Calculated properties

Ba3ScTi2O9 (#164), neutral point defect Vac_O (next to 1 Sc and 1 Ti), 30-atom cell, from the pure elements / DFT-PBEsol / formation energy 0.38 eV
Mg6Ga5N (#167), neutral point defect Ga_Mg, 24-atom cell, from the pure elements / DFT (r2SCAN) / formation energy 1.12 eV
Sr5TaSb3O15 (#156) / LAK (remark: doubtful: it includes the strain energy of another functional's geometry) / formation energy -2.65 eV per atom
ordered W0.5Mo0.5S0.5Te1.5 (#11), 2D form, 1 layer / HSEsol (remark: doubtful) / ionization potential 5.55 eV
K2TiBrCl5 (#107) / SOGGA / volume 26.2 Å³ per atom
cubic BAs (F-43m), Pt substituting for B, 1 in 27 / r2SCAN+rVV10 (remark: doubtful: it includes the strain energy of another functional's geometry) / substitution energy 2.52 eV
Mn5Fe (#187) / WC / density of states within about 0.4 eV of the Fermi level 1.066 states/eV per atom
Sn4Se3STe4 (Cm) / HSEsol / density of states within about 0.4 eV of the Fermi level 0.175 states/eV per atom
BiTe2 (#12), neutral point defect Vac_Te (site 1 of 4), 36-atom cell, Te-rich / r2SCAN+D4+SOC (remark: doubtful: it includes the strain energy of another functional's geometry) / formation energy 1.00 eV
V2MoO6 (P42/mnm) / DFT-PBEsol / volume 9.9 Å³ per atom
HfTiCu (#129) / DFT-PBEsol / volume 16.4 Å³ per atom
Ba2InGaO5 (Ima2), Cd substituting for Ga, 1 in 4 / MACE-MPA-0 (machine-learned potential) / substitution energy 3.36 eV
Mg3NiIn3Ge2 (10-10) surface (#189), 18.8 Å film / MACE-MPA-0 (machine-learned potential) / surface energy 0.52 J/m²
Ga6AlSb7 (P1), neutral Ga vacancy (site 3 of 6), 28-atom cell / OFR2 / calculated widest gap near the Fermi level 0.292 eV / calculated gap between filled and empty levels 0.000 eV
palladium tetrafluoride (#64), 2D form, 2 layers / r2SCAN+D3(BJ)-ATM / cleavage energy 0.26 J/m²
TaMoSe3Te (#25), point defect Fe_Mo (next to 4 Se and 2 Te), 25% Fe / r2SCAN+rVV10 / density of states within about 0.4 eV of the Fermi level 0.472 states/eV per atom